Simulation summary

Task: estimate the r2SCAN result for an O atom (bonded to 2 In, 1 Ga and 1 Zn; to 1 In, 1 Ga and 2 Zn without the defect; 2.63 Å from the defect) at interstitial H (charge -1; as a hydroxyl; nearest metals Zn at 2.4 Å, In at 2.7 Å, In at 2.8 Å, Zn at 2.9 Å and In at 2.9 Å) in InGaZnO4 in a low-density amorphous state at 4.75 g/cm³ (remark: such values missed their lab check; a learned potential made the glass; metals trap two of the electrons, and in HSE06 such forms are almost never as stable as charge +1; includes a lasting rearrangement of the glass).
Answer: quadrupole coupling C_Q of ¹⁷O 2.09 MHz and field-gradient asymmetry η 0.47